Within DFT-r2SCAN, an O atom (bonded to 2 Ga and 1 Zn; 3.57 Å from the defect) at an O vacancy holding two H (charge +2; as one H on metal and a hydroxyl; the missing O was bonded to 1 Ga and 3 Zn; nearest metals Zn at 1.8 Å, Zn at 1.9 Å, Zn at 2.7 Å, Ga at 3.1 Å and In at 3.4 Å) in glassy InGaZnO4 (remark: such values missed their lab check; a learned potential made the glass) is found to have a quadrupole coupling C_Q of ¹⁷O of 3.75 MHz and a field-gradient asymmetry η of 0.67.

An O atom (neighbours Ga at 1.82 Å (which has 4 O), In at 2.04 Å (4 O), In at 2.18 Å (5 O); 2.54 Å from the defect) at an O vacancy holding one H (charge +1; as H on metal; the missing O was bonded to 3 In and 1 Ga; nearest metals In at 1.9 Å, In at 2.2 Å, In at 2.6 Å, Ga at 2.7 Å and In at 3.8 Å) in non-crystalline In–Ga–Zn oxide with [In]:[Ga]:[Zn] = 3:2:1 was studied in DFT-r2SCAN (remark: such values missed their lab check; a learned potential made the glass), where its quadrupole coupling C_Q of ¹⁷O equals 5.80 MHz and its field-gradient asymmetry η equals 0.45.

Within HSE06 on r2SCAN geometries, an O atom (bonded to 3 In; 3.13 Å from the defect) at an O vacancy holding two H (charge 0; as two H on metals; the missing O was bonded to 4 In; nearest metals In at 2.1 Å, In at 2.2 Å, In at 2.7 Å, In at 3.0 Å and In at 3.5 Å) in a-InZnO (In:Zn = 2:1) (remark: such values missed their lab check; a learned potential made the glass; the structure isn't a minimum in HSE06) is found to have a quadrupole coupling C_Q of ¹⁷O of 5.89 MHz.

Within HSE06 on r2SCAN geometries, an O atom (bonded to 1 In and 3 Zn at 1.93 to 2.22 Å) in non-crystalline In–Ga–Zn oxide with [In]:[Ga]:[Zn] = 3:1:2 (defect-free, melt-quenched sample 6) (remark: such values missed their lab check; a learned potential made the glass) is found to have a quadrupole coupling C_Q of ¹⁷O of -2.45 MHz.

An O atom (bonded to 1 In and 2 Ga; 2.88 Å from the defect) at an O vacancy (charge +2; the missing O was bonded to 2 In and 2 Ga; nearest metals In at 2.2 Å, Ga at 2.4 Å, In at 2.5 Å, Ga at 2.6 Å and Ga at 3.4 Å) in a-InGaO (In:Ga = 3:1) was studied in HSE06 on r2SCAN geometries (remark: such values missed their lab check; a learned potential made the glass; includes a lasting rearrangement of the glass), where its quadrupole coupling C_Q of ¹⁷O equals 5.18 MHz.

Within r2SCAN with semicore states, an O atom (bonded to 2 Ga and 1 Zn at 1.81 to 1.99 Å) in non-crystalline In–Ga–Zn oxide with [In]:[Ga]:[Zn] = 1:3:2 (defect-free, melt-quenched sample 5) (remark: such values missed their lab check; a learned potential made the glass) is found to have a quadrupole coupling C_Q of ¹⁷O of 5.28 MHz.

An O atom (bonded to 4 In; to 3 In without the defect; 3.63 Å from the defect) at interstitial H (charge -1; as a hydroxyl; nearest metals In at 2.4 Å, Zn at 2.6 Å, In at 2.8 Å, In at 2.8 Å and In at 3.1 Å) in amorphous In-Ga-Zn oxide (In:Ga:Zn = 4:1:1) was studied in LAK on r2SCAN geometries (remark: such values missed their lab check; a learned potential made the glass; metals trap two of the electrons, and in HSE06 such forms are almost never as stable as charge +1; includes a lasting rearrangement of the glass), where its quadrupole coupling C_Q of ¹⁷O equals 1.48 MHz.

Within LAK on r2SCAN geometries, an O atom (bonded to 2 In and 2 Ga at 1.88 to 2.39 Å) in non-crystalline In–Ga–Zn oxide with [In]:[Ga]:[Zn] = 2:2:1 (defect-free, melt-quenched sample 3) (remark: such values missed their lab check; a learned potential made the glass) is found to have a quadrupole coupling C_Q of ¹⁷O of 2.42 MHz.